{"formula": "bare W(110) versus amorphous InGaZnO4 with 6.9 OH per nm²", "case": "initial uptake of tetrakis(dimethylamido)hafnium after the inhibitor aniline (100 Pa; a layer with a one-molecule gap in each cell wherever it stays), precursor at 10 Pa", "xc": "transition-state theory on optB88-vdW//r2SCAN+rVV10 (no better than guessing on published processes)", "remark": "r2SCAN+rVV10 missed its lab check on sticking probabilities; first steps on ideal surfaces, not a film's selectivity; one patch of a glass that a learned potential made; the slab has a lower form; this approach missed its lab check on selectivity; uptake on InGaZnO4 may be too low; uptake on W(110) may be too high", "log10 of the uptake rate on W(110) over that on InGaZnO4 (150 °C)": 7.6, "log10 of the uptake rate on W(110) over that on InGaZnO4 (250 °C)": 8.1}